DFT results

| formula | system | functional | remark | initial-state O 1s binding-energy shift (relative to its element's mean in the defect-free film) [eV] | initial-state O 1s binding-energy shift (relative to the same atom without the defect) [eV] |
|---|---|---|---|---|---|
| amorphous InGaZnO4 | O atom (bonded to 1 In, 1 Ga and 2 Zn; 3.21 Å from the defect) at interstitial H (charge -1; as a hydroxyl; nearest metals Zn at 2.6 Å, Zn at 2.7 Å, In at 2.7 Å, In at 2.9 Å and Zn at 3.4 Å) | r2SCAN | not checked against measurements; a learned potential made the glass; it may ionize in a larger cell; metals trap two of the electrons, and in HSE06 such forms are almost never as stable as charge +1; without the cell's charged background, about 0.2 eV higher per unit of positive charge; with the core hole its sign may differ | -0.08 | 0.01 |